First-principles data

According to LAK on r2SCAN geometries, the F-43m GaSb host with silicon incorporated at 1.56% of the gallium lattice positions (2.7×10²⁰ cm⁻³) (neutral dopants in a periodic supercell, lattice constants fixed at the undoped r2SCAN+rVV10 values, without SOC) (remark: the same calculation in HSE06 missed its lab check; the sampled k-points may miss some valleys) has a Fermi level position with respect to the valence band edge (E_F − E_v) of 1.086 eV, an optical band gap widening of 0.363 eV, a m*_opt (electrons) of 0.166 mₑ and an unscreened Drude plasma energy of 1.51 eV.
According to r²SCAN, heavily Cl-doped GaN (P6₃mc) at a doping level of 6.1×10²⁰ cm⁻³ (1.39% of N replaced) (neutral dopants in a periodic supercell, undoped r2SCAN lattice parameters, without SOC) (remark: the same calculation in HSE06 missed its lab check) has a Fermi level position with respect to the valence band edge (E_F − E_v) of 3.633 eV, an optical band gap widening of 1.496 eV, a m*_opt (electrons) of 0.466 mₑ and an unscreened Drude plasma energy of 1.90 eV.
According to r²SCAN, InGaZnO4 (R3m) with [Ta_Zn] = 7.7×10²⁰ cm⁻³ (6.25% of all Zn sites) (Ga and Zn ordered into separate layers, periodic C_1h impurity centers in the neutral charge state, lattice vectors from r2SCAN before doping, SOC off) (remark: the same calculation in HSE06 missed its lab check) has a Fermi level position with respect to the valence band edge (E_F − E_v) of 3.438 eV, an optical band gap widening of 1.712 eV, a m*_opt (electrons) of 0.623 mₑ and an unscreened Drude plasma energy of 2.26 eV.
At the LAK on r2SCAN geometries level, rutile GeO2 (P42/mnm) with F on 3.12% of the O sites (2.2×10²¹ cm⁻³) (periodic array of neutral dopants, at the undoped r2SCAN lattice, no spin-orbit coupling) (remark: the same calculation in HSE06 missed its lab check) shows a Fermi level position with respect to the valence band edge (E_F − E_v) of 4.289 eV, an optical band gap widening of 1.725 eV, a m*_opt (electrons) of 0.556 mₑ and an unscreened Drude plasma energy of 2.36 eV.
According to r²SCAN, heavily doped InGaZnO4 (R3m) in which 1.4×10²¹ germanium atoms per cm³ replace 11.1% of the zinc atoms (Ga and Zn ordered into separate layers, periodic C_1h impurity centers in the neutral charge state, lattice vectors from r2SCAN before doping, SOC off) (remark: the same calculation in HSE06 missed its lab check) has a Fermi level position with respect to the valence band edge (E_F − E_v) of 3.591 eV, an optical band gap widening of 1.849 eV, a m*_opt (electrons) of 0.611 mₑ and an unscreened Drude plasma energy of 2.48 eV.
At the r²SCAN level, Ge-substituted BAs (F-43m, B-site dopant fraction 6.25%, dopant concentration 2.3×10²¹ cm⁻³) (neutral dopants in a periodic supercell, undoped r2SCAN lattice parameters, without SOC) (remark: the same calculation in HSE06 missed its lab check; the Fermi level is uncertain) shows a Fermi level position with respect to the valence band edge (E_F − E_v) of 1.657 eV.
At the TASK on r2SCAN geometries level, Zr-doped Zn2SnO4 (P4122), 6.25% Zr_Zn, 1.5×10²¹ cm⁻³ (uncharged dopants in a regular array, each next to 6 oxygen atoms, r2SCAN lattice as before doping, point symmetry 2 at the dopant, SOC ignored) (remark: the same calculation in HSE06 missed its lab check; another form is close in energy, and other methods may prefer it) shows a Fermi level position with respect to the valence band edge (E_F − E_v) of 4.549 eV, an optical band gap widening of 1.656 eV, a m*_opt (electrons) of 0.703 mₑ and an unscreened Drude plasma energy of 2.46 eV.
According to r²SCAN, the F-43m GaP host with tin incorporated at 3.12% of the gallium lattice positions (7.7×10²⁰ cm⁻³) (neutral dopants in a periodic supercell, undoped r2SCAN lattice parameters, without SOC) (remark: the same calculation in HSE06 missed its lab check; the sampled k-points may miss some valleys) has a Fermi level position with respect to the valence band edge (E_F − E_v) of 2.018 eV, a m*_opt (electrons) of 0.436 mₑ and an unscreened Drude plasma energy of 1.56 eV.
According to r²SCAN, α-phase Ga2O3 (R-3c) where Si occupies 1.56% of the Ga sites, dopant density 6.5 × 10²⁰ cm⁻³ (neutral dopants in a periodic supercell, undoped r2SCAN lattice parameters, without SOC) (remark: the same calculation in HSE06 missed its lab check) has a Fermi level position with respect to the valence band edge (E_F − E_v) of 4.364 eV, a m*_opt (electrons) of 0.375 mₑ and an unscreened Drude plasma energy of 1.54 eV.